HfTiN2 (hafnium titanium nitride) (P63/mmc), (11-20) slab, 4.6 Å thick; r²SCAN; average nearest-neighbor distance: 2.027 angstrom; film thickness (nucleus to nucleus): 3.113 angstrom; shortest interatomic contact: 1.924 angstrom
PdAu6In2 intermetallic (C2/m), (0 0 1) slab, 8.0 Å thick; HSE06; theoretical energy band gap: 0.00 eV
Hf2VTe6 (hafnium vanadium telluride) (C2/m), 2D slab, layer number N = 1; r²SCAN+D3(BJ); net spin moment: 0.20 μB/atom
InSb3S6 (Cmc21), 2D slab, layer number N = 1; r²SCAN+D3(BJ); electron band mass: 0.40 m0
AgCuHgGeTe4 (I-4), Ge_Ag (q = 0), 32-atom host supercell, chemical potentials taken from the elemental phases; PET-MAD-S 1.6+D3(BJ) (machine-learned potential); E_f: 1.13 eV
HgHI (P1); HSEsol (remark: doubtful); hole effective mass (harmonic mean over directions): 3.199 m0
LiH3NI (P21), V_H (q = 0) (site 1 of 3), 24-atom host supercell, chemical potentials taken from the elemental phases; r²SCAN+D3(BJ)-ATM; E_f: 2.55 eV
TiCuAl4 intermetallic (I4/mmm), Ge_Al, with 6.25% germanium; r²SCAN; length of lattice vector a: 6.328 angstrom; lattice parameter c: 5.494 angstrom; average bond length at the dopant site (6 nearest neighbors): 2.663 angstrom; relative variation of the volume per atom: -0.716 %
cesium auride oxide (P63/mmc), S_O, 1 of 6 replaced; LDA; theoretical largest gap near E_F: 1.425 eV; theoretical HOMO-LUMO energy gap ΔE_HL: 1.425 eV
Fe5Co3Pt8 intermetallic (Pm), Ru_Fe (site 3 of 5), 1 of 10 replaced; PBEsol; energy of substitution: 0.69 eV
magnesium boron nitride (P4/mmm), Si_N (6-fold site), 1 of 24 replaced; LDA (remark: doubtful); cell spin magnetic moment: 0.081 μ_B; largest on-site spin moment: 0.027 μ_B
Pt2S3Se, neutral S-on-Se antisite in a sheet, 36-atom cell; HSE06 (remark: doubtful); electron affinity: 4.29 eV